[r²SCAN+rVV10] Ni4GeSi (space group P4mm): density of states within about 0.2 eV of the Fermi energy = 0.233 states/eV per atom
[rVV10] PtNO2F6 (space group Cmmm, No. 65): density of states within about 0.2 eV of the Fermi energy = 0.677 states/eV per atom, electron spin polarization in an energy window around E_F = -78.63 %, largest local magnetic moment (spin contribution) = 0.406 μ_B